At the HSE06-D3(BJ)//r2SCAN+rVV10 level, the reaction Hf(NMe2)* + 3 F* → Hf vacancy + HfF3(NMe2)(g) at a top Hf atom (originally bonded to 6 F; already out on the surface, 6.3 Å from its lattice site) on fluorinated monoclinic HfO2(-111), with 18.3 F per nm² (in a rebuilt form of the surface, 1.31 nm² cell) (remark: not checked against measurements; includes a rearrangement of the surface; the surface has many rebuilt forms, and lower ones may exist; the surface is metastable, as it has a lower form) shows a desorption energy of the etch product of 2.70 eV.